Calculations on Bi on the Sb site (BiSb) in LaNiSb (space group P6₃/mmc) (site fraction 1/8) with hybrid DFT (HSE06) yield a N(E) within ~0.4 eV of E_F of 0.353 states/eV per atom.
Calculations on a neutral vacant Ir site (VIr) (site 3 of 5) in Ir₇Nb₅ (space group Pmm2) (simulation box of 24 atoms) with hybrid DFT (HSE06) yield a N(E) within ~0.4 eV of E_F of 0.664 states/eV per atom.